Computed values

Q: What does r²SCAN-D4//ωB97X-D3(BJ) give for the gas-phase ion-pair formation e⁻ + InH(NEt2) → In(NEt2)⁺ + H⁻ + e⁻ (remark: not checked against measurements)?
A: The reaction threshold energy from thermochemistry at 0 K is 7.11 eV.

Task: estimate the r²SCAN+rVV10 result for a freestanding (111)-oriented HfO$_{2}$ thin film 5 cation layers thick, cut from the ferroelectric orthorhombic Pca2_1 phase (polar axis [001], (1×2) surface cell of 90 Å² with 3 × (OH⁻ adsorbed on the P+ surface, H⁺ on the P− surface)) (remark: not checked against measurements).
Answer: average cation–OH bond length for 2-fold coordinated OH on the negative polar surface 2.20 Å and mean Bader charge on OH bonded to 2 cations at the negative polar face -0.70 e

Q: What does ωB97M-V//r²SCAN+rVV10 give for the reaction O-H* + Mo(NtBu)2(NMe2)2 → O-Mo(NtBu)(NHtBu)(NMe2)2* (Mo(NtBu)2(NMe2)2 = bis(tert-butylimido)bis(dimethylamido)molybdenum) on β-Si3N4(0001) with 6.0 OH and 6.0 NH per nm² (1.50 nm² cell) (remark: not checked against measurements; the slab has a lower form)?
A: The ΔE$_{rxn}$ (separated reactants → adsorbed products) is -1.25 eV.

Q: What does HSE06 hybrid DFT give for vacant O site near the boundary between non-crystalline HfO$_{2}$ and non-crystalline In$_{3}$GaZn$_{2}$O$_{8}$ (site in the amorphous In$_{3}$GaZn$_{2}$O$_{8}$ film, 0.7 Å off interface 2, bonds to 1 hafnium and 3 indium) (remark: one site in one model; a metastable level; the glass itself may hold the carrier; this method missed its lab check; includes rebonding)?
A: The vertical charge transition level above the VBM of amorphous In$_{3}$GaZn$_{2}$O$_{8}$ (charge +1 → 0) is 3.14 eV, the E(q = 0, geometry of q = +1) − E(q = 0, relaxed geometry) is 1.03 eV, the vertical charge transition level above the VBM of amorphous In$_{3}$GaZn$_{2}$O$_{8}$ (charge 0 → +1) is 0.91 eV, the E(q = +1, geometry of q = 0) − E(q = +1, relaxed geometry) is 1.19 eV and the configuration coordinate displacement ΔQ for the +1/0 transition is 5.8 amu^½ Å.

Q: What does r²SCAN-D4//ωB97X-D3(BJ) give for dissociative electron capture by gaseous BFBr$_{2}$ to give BFBr + Br⁻ (remark: not checked against measurements)?
A: The reaction threshold energy from thermochemistry at 0 K is 0.89 eV.

Q: What does PBE0-D3(BJ)//ωB97X-D3(BJ) give for the gas-phase dissociative ionization e⁻ + Mo(PMe3) → Mo + PMe3⁺ + 2 e⁻ (remark: not checked against measurements; a ground state's spin is unsure)?
A: The reaction threshold energy from thermochemistry at 0 K is 8.08 eV.

Q: What does HSE06 on r²SCAN geometries give for a Ga atom (neighbours O at 1.82, 1.84, 1.86 and 1.90 Å; nearest metal Zn at 2.82 Å; 3.23 Å from the defect) at an O vacancy (charge +1; the missing O was bonded to 2 Ga and 1 Zn; nearest metals Zn at 1.6 Å, Ga at 1.7 Å, Ga at 2.7 Å, Ga at 3.2 Å and Ga at 3.5 Å) in amorphous Ga-Zn oxide (Ga:Zn = 2:1) (remark: not checked against measurements; a learned potential made the glass; this method's Ga and In couplings were 30 to 70% too small in two measured radicals; the isotropic part lacks core polarization; this form is never the stable one in HSE06)?
A: The ⁶⁹Ga isotropic hyperfine coupling constant is -26.3 MHz, the smallest-magnitude principal value of the ⁶⁹Ga hyperfine tensor is -25.6 MHz, the ⁶⁹Ga HFC tensor principal value of intermediate magnitude is -26.0 MHz and the largest-magnitude principal component of the gallium-69 hyperfine interaction is -27.3 MHz.

Q: What does rev-vdW-DF2 give for a single Au adatom on hydroxylated α-Al2O3(0001), with 15.3 bridging OH per nm² (unreacted with the surface) (remark: the same calculation in r2SCAN+rVV10 missed its lab check)?
A: The adsorption energy relative to the isolated gas-phase atom (positive = exothermic) is 0.82 eV.

Q: What does HSE06 hybrid DFT give for 6.25 cat.% La-doped tetragonal HfO$_{2}$ (P42/nmc) with 1.56% compensating plus 1.56% uncompensated vacancies on the O sites (zero external stress, random alloy modelled by one Hf$_{30}$La$_{2}$O$_{62}$ SQS) (remark: not checked against measurements; the tetragonal cell is distorted, and is tetragonal only on average)?
A: The calculated band gap E$_{g}$ (counting any defect levels) is 2.37 eV.

Q: What does PBE0-D3(BJ)//ωB97X-D3(BJ) give for the gas-phase electron-impact dissociative ionization e + P(OH)$_{2}$ → P(OH)⁺ + OH + 2e (remark: not checked against measurements)?
A: The reaction threshold energy from thermochemistry at 0 K is 12.52 eV.

Q: What does ωB97M-V/SMD//B3LYP-D4 give for the aqueous oxidation of the Si-H bond of Si-H on the dimer of a nine-atom cage cut from Si(100) and capped with H (a cluster model of silicon) by peracetic acid (extra explicit H2O: 3, etchant: 1 mol/L, mechanism: one-step oxidation) (remark: this method missed its lab check)?
A: The electronic energy of the entrance-channel complex relative to the separated-reactant asymptote is -31.6 kJ mol⁻¹ and the relative electronic energy of the product complex (separated reactants set to zero) is -453.3 kJ mol⁻¹.

Task: estimate the r²SCAN ΔSCF on r²SCAN+rVV10 geometries result for a surface Ru atom (bonded to H and 9 Ru; level with the adsorbate-free surface's top heavy atom; one of 3 alike) beside reacted HCl (split into Cl (on Ru) and H (on Ru)) on uncovered (0001) face of ruthenium (coverage = 0.99/nm2) (remark: other products may be lower).
Answer: binding energy E$_{b}$ of the ruthenium 3d5/2 level with respect to the Fermi energy after calibration to one experimental line 279.68 eV, Ru 3d5/2 BE shift from the substrate signal -0.31 eV, Ru 3d5/2 CLS in the initial-state approximation, relative to the substrate peak -0.24 eV and ΔBE_final(Ru 3d5/2) vs. substrate peak -0.07 eV

Q: What does rev-vdW-DF2 give for Zn(C2H5)(dmap) adsorbed on Cu(111) (dmap: 1-dimethylamino-2-propoxide) (remark: this method missed its lab check on binding energies)?
A: The harmonic-oscillator adsorption free energy at 10 Pa, 200 °C is -0.13 eV, the harmonic-oscillator adsorption free energy at 10 Pa, 300 °C is 0.15 eV and the harmonic-oscillator adsorption free energy at 10 Pa, 400 °C is 0.43 eV.

Q: What does ωB97M-V/SMD//B3LYP-D4 with 12 explicit outer waters give for the aqueous half-reaction [RuO4] + e⁻ ⇌ [RuO4]⁻ (remark: the method's mean absolute error on like measurements is 0.19 V)?
A: The standard half-cell reduction potential versus SHE is 1.45 V.

Task: estimate the RPBE//rev-vdW-DF2 result for SiH$_{3}$Cl on the Si-terminated (111) surface of C54-phase TiSi$_{2}$ (remark: the same calculation in rev-vdW-DF2 missed its lab check; a pose with a barely broken bond is lower; some starts fell apart, so it may be short-lived).
Answer: surface binding energy of the adsorbate, E$_{b}$ (negative if bound) 0.14 eV and energy of formation from SiH$_{4}$(g), HCl(g) and H$_{2}$(g) -0.54 eV

Q: What does r²SCAN-D4/SMD//B3LYP-D4 give for the aqueous cleavage of the Si-N bond of Si(NH2)3-N(CH3)2 (a cluster model of SiCN) by water (helped by H3PO4) (3 further explicit waters, etchant at 1 mol/L, associative path) (remark: this method missed its lab check)?
A: The Gibbs energy ΔG at 25 °C of the third intermediate (an adduct) referenced to infinitely separated reactants is -105.0 kJ mol⁻¹, the ΔG(isolated reactants → Si–O cleavage TS4) at 25 °C is -50.4 kJ mol⁻¹, the G(INT4, adduct) − G(separated reactants) at 25 °C is -99.6 kJ mol⁻¹, the TS5 Gibbs free energy w.r.t. reactants at infinite separation (H transfer, 25 °C) is -93.0 kJ mol⁻¹, the G(fifth intermediate, adduct) − G(separated reactants) at 25 °C is -95.3 kJ mol⁻¹ and the ΔG(TS6, Si–N cleavage) vs. separated reactants at 25 °C is -64.6 kJ mol⁻¹.